Calculated properties

We ran r2SCAN on BaCdAs₂O₇ (No. 2) and found that its vibrational Helmholtz energy A_vib at 50 K is 67 meV atom⁻¹, its vibrational Helmholtz energy A_vib at 100 K is 64 meV atom⁻¹, its vibrational Helmholtz energy A_vib at 200 K is 52 meV atom⁻¹, its vibrational Helmholtz energy A_vib at 298 K is 31 meV atom⁻¹, its vibrational Helmholtz energy A_vib at 600 K is -66 meV atom⁻¹ and its vibrational Helmholtz energy A_vib at 1000 K is -250 meV atom⁻¹.
We ran r2SCAN on NbNiB₂ (No. 62) and found that its mean linear expansion coefficient α at 1000 K is 8.7 10⁻⁶/K and its mean linear expansion coefficient α at 1300 K is 8.8 10⁻⁶/K.
We ran r2SCAN + spin-orbit coupling on electrons in Cu2CdSnSeS3 (Cm) (remark: The undoped crystal's own electrons and holes change the coefficient by 10 μV/K or more up to 10¹⁸ per cm³ at 600 K and up to 10¹⁹ at 900 K, and the second set's often at heavier doping and lower temperature too. Those values hang on the gap, and on giving electrons and holes the same relaxation time. r2SCAN usually makes a gap too narrow. HSE06 gives these bands a gap of 0.97 eV) and found that its S at carrier concentration 1e+18 cm⁻³ and T = 900 K is -93 uV/K, its S at carrier concentration 1e+19 cm⁻³ and T = 900 K is -122 uV/K and its S at carrier concentration 1e+20 cm⁻³ and T = 900 K is -92 uV/K.
When Y₂Mo₂O₇ (No. 88) is calculated with r2SCAN+U, the mean Y on-site force constant is 180 N/m, the mean Mo on-site force constant is 420 N/m and the mean O on-site force constant is 196 N/m.